Task: estimate the DFT-HSE06 result for Ge incorporated on the N sublattice (GeN) in wurtzite gallium nitride (charge 0, spin 1/2, about C1 symmetry, nucleus: Ga with 4 N at 1.93 to 1.95 Å, 4.94 Å from the atom with the most spin).
Answer: ⁶⁹Ga quadrupole coupling constant -4.11 MHz, electric field gradient asymmetry parameter 0.86, net spin within the atom's Voronoi cell 0.005 electrons, net s-electron spin within the atom's projector augmented-wave sphere 0.001 electrons, integrated p spin density inside the atomic PAW sphere 0.004 electrons and d-orbital spin population in the atom's PAW sphere 0.001 electrons